Simulation summary

According to HSE06, Pb2FeTaO6 (P4/mmm) (+1.6% biaxial strain in the (001) plane) (remark: not the ground state) has a magnetic moment per atom of 0.50 μ_B/atom. According to SCAN, AgCoMnGe (F-43m, no. 216) has a magnetic moment per atom of 1.46 μ_B/atom. According to PBE, Mn2PCl (R3m, no. 160) has a magnetic moment per atom of 0.00 μ_B/atom. According to PBEsol, ordered EuGa0.5Al1.5 (R-3m, no. 166) has a magnetic moment per atom of 2.32 μ_B/atom. At the WC level, FeCo (Pm-3m, no. 221) (uniaxially strained by -1% along [111]) shows a magnetic moment per atom of 2.21 μ_B/atom. When unstrained FeCo (ordered CsCl type, Pm-3m) is measured, the saturation moment per atom is 2.5 μB (298 K, atomically ordered, approximate value). According to LAK, CrAgO2 (C2/m, no. 12) has a magnetic moment per atom of 0.00 μ_B/atom. At the PBEsol level, Ni3Co (R-3m, no. 166) (uniaxially strained by -1% along [0001]) shows a magnetic moment per atom of 0.88 μ_B/atom. When unstrained Co0.25Ni0.75 (alloy, Fm-3m) is measured, the saturation moment per atom is 0.89 μB. At the r2SCAN level, MnBaS3 (P6_3/mmc, no. 194) shows a magnetic moment per atom of 0.60 μ_B/atom.